{"compound": "a-In-Zn-O (cation ratio In:Zn = 2:1)", "system": "In atom (bonded to 5 O; 3.28 Å from the defect) at interstitial H (charge +1; as a hydroxyl; nearest metals Zn at 2.4 Å, In at 2.5 Å, Zn at 2.5 Å, In at 2.9 Å and Zn at 3.1 Å)", "method": "HSE06 on r2SCAN geometries", "remark": "such values missed their lab check, which had only other elements; a learned potential made the glass", "¹¹⁵In quadrupolar coupling constant C_Q [MHz]": 160}
{"compound": "a-In-Ga-O (cation ratio In:Ga = 2:1)", "system": "In atom (bonded to 5 O; 3.60 Å from the defect) at interstitial H (charge -1; as a hydroxyl; nearest metals In at 2.6 Å, In at 2.8 Å, In at 2.8 Å, In at 2.8 Å and Ga at 2.8 Å)", "method": "r2SCAN", "remark": "such values missed their lab check, which had only other elements; a learned potential made the glass; metals trap two of the electrons, and in HSE06 such forms are almost never as stable as charge +1; includes a lasting rearrangement of the glass", "¹¹⁵In quadrupolar coupling constant C_Q [MHz]": -109, "asymmetry parameter η of the electric field gradient tensor": 0.17}